Simulation summary

Task: estimate the DFT-r2SCAN result for an O atom (bonded to 2 In, 1 Ga and 1 Zn; to 1 In, 1 Ga and 1 Zn without the defect; 3.63 Å from the defect) at an O vacancy (charge +2; the missing O was bonded to 1 In and 3 Zn; nearest metals Zn at 2.0 Å, In at 2.2 Å, Zn at 2.4 Å, Zn at 2.7 Å and Zn at 3.3 Å) in am-InGaZnO4 (remark: such values missed their lab check; a learned potential made the glass; includes a lasting rearrangement of the glass).
Answer: ¹⁷O QCC (C_Q) -3.15 MHz and quadrupole asymmetry parameter η 0.27